First-principles data

YSbS3, sheet / PBEsol / ionisation energy 6.18 eV
PbBi₂Se₄, 2D sheet, uniaxial strain of +2% in the sheet plane, transverse to the shortest primitive vector / HSE06@PBE / ionisation energy 6.28 eV